DFT results

Task: estimate the rev-vdW-DF2 result for Mo3HfSe2Te6 (space group P3m1).
Answer: cell volume per atom 25.1 Å³/atom

Q: What does PET-OMAD-S (machine-learned potential) give for PdPtSi (space group Pnma)?
A: The lowest optical-branch frequency at the BZ center (negative for an imaginary mode) is 58.49 cm-1.